First-principles data

compound & case & method & remark & result \\
\hline
a Ga dangling bond (backed by three N) with Mg in place of the Ga near the interface of SiO2 on the polar faces of Al0.25Ga0.75N & 0.6 Å into the Al0.25Ga0.75N from interface 1, the metal face, (0001), of Al0.25Ga0.75N against SiO2 & HSE06 & one site in one model; one charge is only metastable; includes a wider rearrangement of the stack; a broken-symmetry spin state; its depth differs with its charge; this method missed its lab check & trap energy ET − EV for the +2/0 transition, with respect to the Al0.25Ga0.75N valence band -0.01 eV \\
O substituted for the threefold N of a dangling bond backed by two Si and one Ga, near the interface of Si3N4 with the polar faces of Al0.25Ga0.75N & 1.4 Å inside a-Si3N4, from interface 1, the metal face (0001) of Al0.25Ga0.75N against Si3N4 & r2SCAN & one site in one model; one charge is only metastable; the glass itself may hold the carrier; the defect moves or rebonds away from this site; its depth differs with its charge; the same calculation in HSE06 missed its lab check & trap energy ET − EV for the 0/-2 transition, with respect to the Al0.25Ga0.75N valence band 3.23 eV \\